DFT-r2SCAN run on Pb2PdBa5 [Fmmm] finished: magnetic moment = 0.00 Bohr magnetons per atom
r²SCAN+U run on Mo2Fe5Li3O10 [P-1] finished: highest magnetic moment on any atom = 3.97 Bohr magnetons, saturation magnetization = 0.00 T, lowest energy among non-FM spin configurations, referenced to FM = -40 meV per magnetic atom
DFT-r2SCAN run on AgKRbF6 [Cm] finished: cell volume per atom = 15.7 Å³/atom
a learned potential, which relaxed it where DFT didn't run on NiMn2Ge2 [P21/m] finished: volume of the structure optimised with an ML potential alone = 13.86 Å³/atom, formation energy ΔE_f predicted by a machine-learned interatomic potential (MLIP) for its own relaxed structure = -0.174 eV per atom, energy relative to competing phases after MLIP-only relaxation = 82 meV atom⁻¹